## manganese platinum germanide (MnPtGe) [No. 62]
r2SCAN results
average Bader charge of Mn: 0.98 e
average Bader charge of Pt: -1.33 e
average Bader charge of Ge: 0.34 e

## sodium silver zinc fluoride (NaAgZn$_{2}$F$_{6}$) [No. 15]
r2SCAN results
average Bader charge of Na: 0.90 e
average Bader charge of Ag: 0.80 e
average Bader charge of Zn: 1.49 e
average Bader charge of F: -0.78 e

## NiSO$_{3}$·6H$_{2}$O [No. 146]
r2SCAN+U+rVV10 results
average Bader charge of Ni: 1.44 e
average Bader charge of H: 0.64 e
average Bader charge of S: 2.60 e
average Bader charge of O: -1.30 e

## V$_{3}$SiC [No. 63]
r2SCAN results
average Bader charge of V: 1.04 e
average Bader charge of Si: -1.32 e
average Bader charge of C: -1.81 e

## Na2VO(P2O7) [P4bm]
r2SCAN+U results
average Bader charge of Na: 0.92 e
average Bader charge of V: 2.16 e
average Bader charge of P: 3.87 e
average Bader charge of O: -1.47 e

## rubidium silver cadmium chloride (Rb$_{3}$Ag$_{2}$CdCl$_{9}$) [No. 164]
r2SCAN+rVV10 results
average Bader charge of Rb: 0.89 e
average Bader charge of Ag: 0.84 e
average Bader charge of Cd: 1.21 e
average Bader charge of Cl: -0.62 e

## C22H24Cl4Cu2N6S2 [P-1]
r2SCAN+rVV10 results
average Bader charge of N: -1.32 e
average Bader charge of H: 0.11 e
average Bader charge of Cu: 1.02 e
average Bader charge of C: 0.26 e
average Bader charge of S: 0.05 e
average Bader charge of Cl: -0.65 e

## Cs$_{2}$Hg$_{2}$P$_{2}$Se$_{6}$ [No. 12]
r2SCAN+rVV10 results
average Bader charge of Cs: 0.81 e
average Bader charge of Hg: 0.23 e
average Bader charge of P: 0.42 e
average Bader charge of Se: -0.49 e

## yttrium gold arsenide (YAuAs$_{2}$) [No. 64]
r2SCAN results
average Bader charge of Y: 1.79 e
average Bader charge of Au: -0.29 e
average Bader charge of As: -0.75 e

## C₃H₃AgN₂O₃S [P2₁/c]
r2SCAN+rVV10 results
average Bader charge of Ag: 0.70 e
average Bader charge of C: 0.27 e
average Bader charge of O: -1.40 e
average Bader charge of N: -0.81 e
average Bader charge of H: 0.28 e
average Bader charge of S: 3.45 e

## intermetallic MgPdZn$_{3}$ [No. 11]
r2SCAN results
average Bader charge of Mg: 1.59 e
average Bader charge of Pd: -1.09 e
average Bader charge of Zn: -0.17 e

## intermetallic SrY$_{4}$In$_{5}$ [No. 123]
r2SCAN results
average Bader charge of Sr: 1.27 e
average Bader charge of Y: 1.42 e
average Bader charge of In: -1.39 e

## potassium zinc tungsten oxide (K$_{4}$ZnW$_{3}$O$_{12}$) [No. 2]
r2SCAN results
average Bader charge of K: 0.88 e
average Bader charge of Zn: 1.42 e
average Bader charge of W: 2.93 e
average Bader charge of O: -1.14 e

## maricite-type NaCoPO$_{4}$
r2SCAN+U results
average Bader charge of Na: 0.89 e
average Bader charge of Co: 1.47 e
average Bader charge of P: 3.86 e
average Bader charge of O: -1.56 e

## Sc2CoNi3Si4 [P-4m2]
r2SCAN results
average Bader charge of Sc: 1.64 e
average Bader charge of Co: -0.58 e
average Bader charge of Ni: -1.06 e
average Bader charge of Si: 0.12 e

## silver cadmium indium selenide (AgCdInSe$_{3}$) [No. 8]
r2SCAN+rVV10 results
average Bader charge of Ag: 0.32 e
average Bader charge of Cd: 0.81 e
average Bader charge of In: 1.14 e
average Bader charge of Se: -0.76 e